DFT results

At the LAK on r2SCAN geometries level, an O vacancy holding one H (charge 0; as H on metal; the missing O was bonded to 2 In and 1 Zn; nearest metals In at 2.0 Å, In at 2.0 Å, Zn at 2.2 Å, Ga at 2.9 Å and Ga at 3.0 Å) in amorphous form of InGaZnO4 (remark: not checked against measurements; a learned potential made the glass; it may ionize in a larger cell; this form is never the stable one in HSE06) shows an overall ESR hyperfine broadening from In, Ga and H nuclei (standard deviation σ) of 293.7 mT, a standard deviation of the full EPR spectrum due to In, Ga and H hyperfine splittings excluding the largest-contributing nucleus of 137.7 mT and a spin PR (fraction of the ~170-atom supercell) of 0.056.